First-principles data

| formula | symmetry | functional | net magnetic moment [μB per atom] |
|---|---|---|---|
| trigonal BaPaMoO$_6$ | P$\bar{3}$1c | r2SCAN | 0.11 |
| trigonal manganese ferrocyanide | P$\bar{3}$1m | r2SCAN | 0.00 |
| monoclinic Ni$_2$Rh$_2$IrPt$_2$ | C2/m | r2SCAN | 0.59 |
| tetragonal Cs$_4$VCl$_6$ | P4/mnc | r2SCAN+U+rVV10 | 0.27 |
| orthorhombic Ba$_2$Mg | Pnma | r2SCAN | 0.00 |
| trigonal Rb$_3$Cu$_2$NiF$_9$ | P$\bar{3}$m1 | r2SCAN+U | 0.00 |
| tetragonal Br2 F4 Rb2 W1 | I4/mmm, tetragonal | r2SCAN+U+rVV10 | 0.00 |
| monoclinic K$_2$PuBr$_4$Cl$_2$ | C2/m | r2SCAN+U | 0.00 |